With r2SCAN meta-GGA, we obtain for v$_{\mathrm{Ni}}$ (q = 0) in Ti$_{3}$CoNi$_{2}$Pt$_{6}$ (#123) (Ni-rich) a defect formation energy of 1.49 eV.

With r2SCAN meta-GGA, we obtain for v$_{\mathrm{O}}$ (q = 0) in TlBa$_{2}$NbO$_{6}$ (#225) (O-rich) a defect formation energy of 2.52 eV.